First-principles data

According to HSE06 (partly with r2SCAN force constants) + T-matrix and Boltzmann transport, H substituting for C in zinc-blende SiC (q = 0, 1 unpaired e⁻, off-site H, n_def = 1 × 10²⁰ cm⁻³) (remark: the same calculation in r2SCAN missed its lab check; leaves out scattering by the defect's spin or reorientation; may not be converged in the phonon mesh; from a small supercell, whose images affect the defect strongly) has a LTC at 300 K with the defect modelled solely by its mass difference ΔM of 511 W/(m·K) and a lattice thermal conductivity at 300 K with defect scattering from force-constant changes only of 178 W/(m·K).